Calculated properties

amorphous-phase InGaZnO4, In atom (with a share of the trapped electrons; neighbours O at 2.11, 2.17 and 2.25 Å; nearest metal Zn at 2.56 Å; 3.93 Å from the defect) at interstitial H (charge -1; as a hydroxyl; nearest metals Ga at 2.3 Å, In at 2.4 Å, Ga at 2.4 Å, Ga at 2.6 Å and In at 3.0 Å) by LAK ΔSCF on r2SCAN geometries (remark: not checked against measurements; a learned potential made the glass; metals trap two of the electrons, and in HSE06 such forms are almost never as stable as charge +1; includes a lasting rearrangement of the glass; without the cell's charged background, about 0.2 eV higher per unit of positive charge) -> In 3d BE shift vs. mean In BE of the defect-free film -0.40 eV